r²SCAN+rVV10 with HSE06 band edges gives Fm-3m AgBr(111) on R-3m TlBiS2(0001) (remark: this method missed its lab check) a conduction-band offset (film minus the substrate) of 1.07 eV.
DFT-r2SCAN gives recoil-free γ-ray resonance absorption by gold-197 in Sr-Au-Al compound Sr₃Au₂Al₇ (space group R3̄m) an Au quadrupole splitting of -1.88 mm/s, a main component V_zz of the EFG tensor at Au of -17.7 ×10²¹ V/m² and an Au-site field-gradient asymmetry parameter of 0.00.
DFT-r2SCAN gives the 193Ir Mössbauer spectrum of CaTaIr2 (space group P4/mmm) an Ir quadrupole splitting of -1.14 mm/s, a main component V_zz of the EFG tensor at Ir of -7.42 ×10²¹ V/m² and an Ir-site field-gradient asymmetry parameter of 0.00.
r²SCAN with HSE06 band edges predicts that Cl replacing O (Cl_O) in spinel zinc gallium oxide (defect formation energy minimized over growth conditions) (remark: further charges may be stable) has an energy of defect formation with the Fermi level at the gap centre of 0.64 eV.